Computed values

GW (G₀W₀@PBE) run on InGa3SeS3 [P3m1], +0.8% (0001) biaxial strain finished: theoretical Eg = 1.83 eV
r2SCAN meta-GGA run on GaAlP2 [Pmc2_1] finished: electron effective mass m* = 0.31 mₑ
DFT (PBEsol) run on Co2ZrSi2 [I4/mmm] finished: formation energy from the elements = -0.89 eV per atom
PET-OMat-S (machine-learned potential) run on GeSi3 [P2_1/m] finished: atomic volume = 21.2 Å^3/atom
HSE06 hybrid DFT run on BiGaO3 [I4/mcm] finished: theoretical Eg = 2.46 eV
DFT-LDA run on Hf2VSnS8, 2D form finished: magnetic moment = 0.08 μ_B/atom
rev-vdW-DF2 run on HfZrSe3Te [P3m1], +0.5% (0001) biaxial strain finished: N(E) within ~0.2 eV of EF = 0.197 states/eV per atom
PBE+D3(BJ) run on LiOH [P4/nmm], +2% biaxial strain in the (001) plane finished: total (electronic + ionic) dielectric constant = 7.1
MACE-MPA-0 (machine-learned potential) run on Ga2AlBAs4 [Pm], +1.5% [100] uniaxial strain, lateral dimensions fixed finished: energy difference ΔE with respect to the unstrained lattice = 1.724 meV per atom, uniaxial stress (tension positive) = 1.730 GPa
DFT-LDA run on Al2Sn2O7 [C2/m] finished: theoretical direct band gap = 1.663 eV
PET-OMat-S+D3(BJ) (machine-learned potential) run on In8Se5S3 [P3m1] (remark: without LO-TO splitting) finished: highest-frequency Γ mode without LO–TO splitting = 273 cm^-1
PBE+U run on Sr5MgV3O12 [P31m] finished: formation energy from the elements = -2.87 eV per atom
r2SCAN+SOC run on HfTi3Si3Ge [Pm] finished: N(E) within ~0.2 eV of EF = 0.330 states/eV per atom
MACE-MPA-0 (machine-learned potential) run on TiTaCN [P4/mmm] finished: softest optical mode frequency at q = 0 (negative if unstable) = 142.3 cm^-1
DFT-LDA run on h-boron nitride, +0.75% uniaxial strain parallel to [0001] finished: energy difference ΔE with respect to the unstrained lattice = 0.073 meV per atom, uniaxial stress (tension positive) = 0.339 GPa
DFT (PBEsol) run on Ge2Sb2Se2Te3 [Cm] finished: atomic volume = 28.4 Å^3/atom
r2SCAN meta-GGA run on Mg14AlGa [Amm2] finished: N(E) within ~0.4 eV of EF = 0.359 states/eV per atom
DFT (PBE) run on ZrWS2 [Pmm2], -2% uniaxial strain along [010] finished: atomic volume = 15.9 Å^3/atom
DFT (PBEsol) run on LiAlS2 (lithium aluminum disulfide) [P3m1], -3% (0001) biaxial strain finished: theoretical direct band gap = 1.695 eV
rev-vdW-DF2 run on TaWS3Se [P3m1] finished: formation energy from the elements = -0.97 eV per atom
DFT (PBE) run on WPt [P4/mmm] (remark: without LO-TO splitting) finished: highest-frequency Γ mode without LO–TO splitting = 159 cm^-1
DFT (PBEsol) run on SnSi2 [Cm], on the lattice of GeSi2 finished: incompressibility = 102 GPa
HSE06@PBE run on Al2SeS [Pmn2_1], -1% uniaxial strain parallel to [001] finished: theoretical Eg = 2.40 eV
DFT (PBEsol) run on SrMgSe2 [R-3m], -0.75% (0001) biaxial strain finished: length of lattice vector a = 4.094 Å, lattice parameter c = 20.28 Å, ρ_calc = 4.567 g cm⁻³, mean nearest-neighbor separation = 2.847 Å, minimum first-shell distance around Sr = 3.041 Å, longest Sr bond length in the first coordination shell = 3.041 Å